DFT results

r²SCAN run on amorphous InGaZnO4 (cooled at 3 K/ps), Ga atom (with a share of the trapped electrons; neighbours O at 1.85, 1.93 and 2.03 Å; nearest metal Ga at 2.54 Å; 1.59 Å from the defect) at an O vacancy with one H 2.2 Å away (charge -1; as H on metal; the missing O was bonded to 2 Ga and 1 Zn; the metals nearest to the vacant site are Ga at 1.6 Å, Ga at 1.6 Å, Zn at 2.1 Å, Ga at 3.2 Å and Zn at 3.4 Å) (remark: a learned potential made the glass; metals trap two of the electrons, and in HSE06 such forms are almost never as stable as charge +1) finished: excess s-electron population in the atomic sphere over that of the same atom in the absence of the defect = 0.09
r²SCAN run on non-crystalline In–Ga–Zn oxide with [In]:[Ga]:[Zn] = 1:3:6, Zn atom (with a share of the trapped electrons; neighbours O at 1.94, 1.98 and 1.99 Å; nearest metal Zn at 2.39 Å; 3.46 Å from the defect) at interstitial H (charge -1; as a hydroxyl; nearest metals Zn at 2.2 Å, Zn at 2.4 Å, Ga at 2.4 Å, Zn at 2.7 Å and Zn at 2.8 Å) (remark: a learned potential made the glass; metals trap two of the electrons, and in HSE06 such forms are almost never as stable as charge +1; includes a lasting rearrangement of the glass) finished: excess s-electron population in the atomic sphere over that of the same atom in the absence of the defect = 0.06
r²SCAN run on indium gallium oxide (amorphous, 1 In per 5 Ga), Ga atom (with a share of the trapped electrons; neighbours O at 1.93, 1.98 and 1.98 Å; nearest metal In at 2.66 Å; 1.83 Å from the defect) at an O vacancy (charge 0; the missing O was bonded to 1 In and 2 Ga; nearest metals In at 1.8 Å, Ga at 1.8 Å, Ga at 3.0 Å, Ga at 3.1 Å and Ga at 3.5 Å) (remark: a learned potential made the glass) finished: excess s-electron population in the atomic sphere over that of the same atom in the absence of the defect = 0.13